Simulation summary

formula; space group; theory; ω_max [1/cm]; highest LO phonon frequency at Γ [1/cm]; average phonon frequency [1/cm]; Debye characteristic temperature from the first moment of the phonon spectrum [K]; largest phonon DOS gap [1/cm]; zero-point vibrational energy [meV per atom]
CeAsO4; P21/c; r2SCAN+U; 914; 905; 371; 712; 267; 69.0
ordered Mg0.5Zn0.5Te; No. 31; r2SCAN+rVV10; 294; 294; 144; 275; 58; 26.7